Crystal	Space group	System	Method	Remark	Result
monoclinic HfO2	-	Sc_Hf–F_O, most stable configuration of each charge state	HSEsol	not checked against measurements	transition level above valence band (+1/0) 0.18 eV; pressure coefficient of the transition level's height above the valence band (+1/0) 5 meV/GPa; pressure coefficient of the transition level's depth below the conduction band (+1/0) 7 meV/GPa
amorphous Ga-Zn-O with Ga:Zn = 5:1	-	Zn atom (bonded to 4 O; 2.84 Å from the defect) at an O vacancy with one H 2.4 Å away (charge -1; as H on metal; the missing O was bonded to 3 Ga; the metals nearest to the vacant site are Ga at 1.5 Å, Ga at 1.7 Å, Ga at 2.1 Å, Ga at 3.1 Å and Zn at 3.4 Å)	r2SCAN	not checked against measurements; a learned potential made the glass; metals trap two of the electrons; without the cell's charged background, about 0.2 eV higher per unit of positive charge; with the core hole its sign may differ	initial-state Zn 1s binding-energy shift (relative to its element's mean in the defect-free film) -0.17 eV; initial-state Zn 1s binding-energy shift (relative to the same atom without the defect) -0.04 eV
corundum-type Ga2O3	-	Ni_Ga defect, 1 × 10^20 defects per cm^3, each with charge -1 and 2 unpaired electrons, no phonon scattering by free carriers	HSE06 (partly with r2SCAN force constants) + T-matrix and Boltzmann transport	the same calculation in r2SCAN missed its lab check on dopants that give free carriers; the defect's scattering is probably a little low; leaves out scattering by the defect's spin or reorientation	lattice thermal conductivity at 300 K (perpendicular to c) 14.0 W/(m K); lattice thermal conductivity at 300 K (along c) 15.4 W/(m K)
the reaction AlH2(acac)* → AlH(acac)* + H* on Co(0001)	-	acac: acetylacetonate	rev-vdW-DF2	this method missed its lab check	activation barrier from the adsorbed reactant 0.02 eV; energy of the transition state relative to the gas-phase reactant -1.91 eV
(101)-oriented α-cristobalite SiO2 with a single-silanol surface concentration of 4.9 × 10¹⁴ cm⁻²	-	C atom (in C4H10AlO3; bonded to 2 H, C and Al; one of 2 alike) of the adsorbed product of the step O-AlEt2* + O3 → O-AlEt(CH2CH2-OOOH)* (earlier: AlEt3 monomer binds at O-H and loses Et as C2H6), areal coverage of 0.61 per square nanometer	HSE06 ΔSCF on r2SCAN+rVV10 geometries	not checked against measurements; the product may have lower forms	core-level C 1s binding-energy shift (relative to C bonded to 2 H, C and Al in gaseous AlEt3) -0.21 eV
cubic La2O3	-	Au_i defect	r2SCAN	-	Bader charge of the Au atom (defect charge +3) 0.95 e; Bader charge of the Au atom (defect charge +1) 0.22 e
amorphous In-Zn-O with In:Zn = 2:1	-	O atom (bonded to 2 In and 2 Zn; 3.44 Å from the defect) at an O vacancy holding two H (charge +2; as one H on metal and a hydroxyl; the missing O was bonded to 4 In; nearest metals In at 1.9 Å, In at 2.0 Å, In at 2.4 Å, In at 2.6 Å and In at 3.3 Å)	r2SCAN	such values missed their lab check; a learned potential made the glass; includes a lasting rearrangement of the glass	quadrupole coupling C_Q of ¹⁷O 1.78 MHz; field-gradient asymmetry η 0.36
alpha-TeO2	-	Ag_Te defect	DD-RSH-CAM	-	distance from the Ag atom to its nearest neighbour, O (charge +1) 2.21 Å; displacement of the Ag atom from the lattice site (charge +1) 0.28 Å; distance from the Ag atom to its nearest neighbour, O (charge -2) 2.09 Å; displacement of the Ag atom from the lattice site (charge -2) 0.30 Å; distance from the Ag atom to its nearest neighbour, O (charge -3) 2.34 Å; displacement of the Ag atom from the lattice site (charge -3) 0.46 Å
cubic Y2O3	Ia-3	Si on Y's site, on the Y site with 6 O neighbours at a mean 2.28 Å, net spin 0 μB at charge +1 and 1 μB at charge 0	HISS	one charge is never the lowest (negative U); such values missed their lab check	vertical photoionization energy (electron release from charge 0) 2.04 eV
AbC AbC parallel bilayer, CdI2-type ZnCl2 on PtS2	-	stacking notation starts at the bottom, capitals mark anions, common in-plane lattice imposed on the layers	optB86b-vdW	not checked against measurements	valence band maximum relative to the vacuum above -6.279 eV; conduction band minimum relative to the vacuum above -4.531 eV
amorphous Ga-Zn-O with Ga:Zn = 1:1	-	Zn atom (bonded to 4 O; 2.23 Å from the defect) at interstitial H (charge -1; as a hydroxyl; nearest metals Zn at 2.2 Å, Ga at 2.5 Å, Zn at 2.5 Å, Zn at 2.7 Å and Ga at 3.0 Å)	r2SCAN	not checked against measurements; a learned potential made the glass; metals trap two of the electrons; without the cell's charged background, about 0.2 eV higher per unit of positive charge; with the core hole its sign may differ	initial-state Zn 1s binding-energy shift (relative to its element's mean in the defect-free film) 0.03 eV; initial-state Zn 1s binding-energy shift (relative to the same atom without the defect) -0.39 eV
ZrSi2	Cmcm	free-standing 1.32 nm diameter [100] nanowire, 30 atoms per repeat, as Zr10Si20, 300 K, current along the wire	r2SCAN	not checked against measurements; partly reconstructed from the ideal cut	ballistic conductance (Fermi level shifted by -0.2 eV) 5.05 G₀; ballistic conductance (Fermi level shifted by -0.1 eV) 3.14 G₀; ballistic conductance (Fermi level shifted by +0.1 eV) 4.59 G₀; ballistic conductance (Fermi level shifted by +0.2 eV) 5.71 G₀
β-Si3N4(0001) with 6.0 NH2/nm² and 6.0 NH/nm²	-	band of the rock of CH3 bonded to Si (the lower in wavenumber of 2 such; one mode per cell) at the reacting site after the step N-H* + SiMe3(NMe2) → N-SiMe2(NMe2)* + CH4, supercell cross-section 1.5 nm²	PBEsol	not checked against measurements; the product may have lower forms; rough, from few k-points	infrared intensity (per cell, summed over both in-plane directions) 0.8 km/mol
Si2N2O	Cmc21	N on O's site, net spin 1 μB at charge 0 and 0 μB at charge -1	DD-r2SCAN	such barriers missed their lab check, and real ones can be far lower	Marcus capture barrier (hole capture at charge -1) 0.79 eV
gaseous CrO3	-	name: chromium trioxide	B2GP-PLYP-D3(BJ)//ωB97X-D3(BJ)	this method's mean absolute error is over its lab check's limit; the double hybrid and the other functionals disagree; spin-contaminated; this method's vertical and adiabatic electronic energies are in an impossible order, so at least one is poor	adiabatic electron affinity 1.84 eV
fluorite CaF2	-	Na_Ca defect, total spin moment of 2 μB in the +1 charge state and 1 μB in the 0 charge state	r2SCAN	one charge would lose its carrier to a band; this method missed its lab check	transition level above valence band (+1/0) -0.25 eV; transition level below conduction band (+1/0) 8.28 eV
Pca2₁ Hf0.5Zr0.5O2 with 12.5% Eu on cation sites, compensated by vacancies on 3.12% of O sites	-	fully relaxed, one Hf14Zr14Eu4O62 special quasirandom structure (SQS), single-domain, x_1 along the long axis and x_3 along P, with P referenced to fluorite	PBEsol	not checked against measurements	piezoelectric constant d33 -1.5 pm/V; piezoelectric constant d31 2.5 pm/V; piezoelectric constant d32 -3.3 pm/V; piezoelectric constant d15 4.5 pm/V; piezoelectric constant d24 11.2 pm/V; piezoelectric constant d33,f of a clamped film (along c) -1.89 pm/V
aqueous hydrolysis of the Si-O bond joining Si(C2H5)(CH3)2 and OSiH3 in a silylated-oxide or low-k-film cluster model, with water as the only reagent	-	direct pathway with no adduct intermediate, in pure water, 3 extra water molecules treated explicitly	LC-ωPBE-D3(BJ)/SMD//B3LYP-D4	this method missed its lab check; the change with temperature is unreliable	log10 of the Eyring rate per bond in s⁻¹ (80 °C, in pure water) -8.6; log10 of the Eyring rate per bond in s⁻¹ (160 °C, in pure water) -6.0
Ga1 N1	P6_3mc	calcium on the gallium sublattice at a threading mixed dislocation with b = 1/3⟨11-23⟩, b = (1/3)⟨11-23⟩, u = [0001], gliding on (1-100), lowest-energy core of those found, linear defect density 1/(10.4 Å)	HSE06 on r2SCAN geometries	the same calculation in r2SCAN missed its lab check in Si; may not be converged with the cell's size; the clean core glided as it trapped holes	binding energy to the dislocation (positive if they attract, Fermi level 1 eV above the valence band) 3.03 eV; binding energy to the dislocation (positive if they attract, Fermi level 2.79 eV above the valence band) 2.53 eV
transition state for the gas-phase ligand-exchange reaction SiH2I2 + Al(CH3)2Cl → SiHClI2 + AlH(CH3)2	-	singlet-state reaction	ωB97X-D3(BJ)	-	Al-H distance (forming bond) 1.72 Å; Al-H Mayer bond order (forming bond) 0.36
HCOOH* to HCO* + OH* conversion on an acac-precovered Rh(211) surface (1.7 acac per nm²)	-	1.78 nm² cell, acac: acetylacetonate	optB88-vdW//rev-vdW-DF2	the same calculation in rev-vdW-DF2 missed its lab check on clean surfaces' barriers; the clean surface's cell may differ in width	energy of the transition state less that on the clean surface, both relative to the gas -0.13 eV
low-density amorphous InGaZnO4 (5.53 g/cm³)	-	O atom (of a hydroxyl; neighbours Ga at 1.91 Å (which has 4 O), In at 2.08 Å (5 O); H at 0.989 Å; 0.99 Å from the defect) at interstitial H (charge +1; as a hydroxyl; nearest metals Ga at 2.4 Å, Ga at 2.5 Å, In at 2.7 Å, Ga at 2.8 Å and In at 3.5 Å), broadened by 1 eV, energy scale aligned to the experimental peak of ZnO	LAK with a full core hole on r2SCAN geometries	not checked against measurements; a learned potential made the glass	peak cross-section of the O K-edge absorption (1st of 2 peaks) 1.02 Mb; peak cross-section of the O K-edge absorption (2nd of 2 peaks) 1.41 Mb
Al1 N1	-	N_i–S_N, charge 0, Cs symmetry, local vibrational mode: the highest of 2, shared by the defect's S and N	RPBE at r2SCAN's lattice	may lie within the host's longitudinal optical band	harmonic wavenumber (72-site cell, one k-point) 904 cm-1
Ti-doped Ge (Fd-3m, 3.12 at.% substitutional Ti, 1.4×10²¹ cm⁻³)	-	neutral dopants in a periodic supercell, undoped r2SCAN lattice parameters, without SOC, CBM taken at L	TASK on r2SCAN geometries	not checked against measurements	calculated mean energy of the impurity band in the gap (above the valence band edge) 1.06 eV; calculated bottom of the impurity band in the gap (above the valence band edge) 0.84 eV; calculated top of the impurity band in the gap (above the valence band edge) 1.19 eV; filling of the impurity band in the gap 0.0 %; share on Ti of the impurity band in the gap 78 %; share on Ti's neighbors of the impurity band in the gap 4 %